DFT results

r²SCAN gives Zr2BiSb3 [Fmm2] a formation energy of -0.53 eV/atom. r²SCAN predicts that V5MnCo4 [P4/mmm] (remark: doubtful) has a volume of 12.0 Å³/atom. LAK gives cubic perovskite BaNbO3 [Pm-3m] a formation energy of -3.08 eV/atom. r²SCAN gives Rb4HfS4 [I-42m] (under 2 GPa) a calculated band gap of 3.10 eV.